DFT results

| Formula | Case | Functional | Remark | Unrelaxed trap level (+1 → +2, initial-state geometry) above the valence band top of amorphous ZrO$_2$ [eV] | Structural relaxation energy after vertical charging, q = +1 to q = +2 [eV] | Mass-weighted structural difference between the equilibrium geometries in charge states +2 and +1 [amu^½ Å] |
|---|---|---|---|---|---|---|
| an O vacancy near the interface of amorphous ZrO2 on amorphous SiO2 | 4.7 Å into the amorphous ZrO2 from interface 2, at a site bonded to 2 Zr | hybrid DFT (HSE06) | one site in one model; a metastable level; the glass itself may hold the carrier; includes a wider rearrangement of the stack; not converged with the cell's size; an unsure charge correction; a lower structure may be missing; this method missed its lab check; includes rebonding | 2.90 | 1.65 | 21.1 |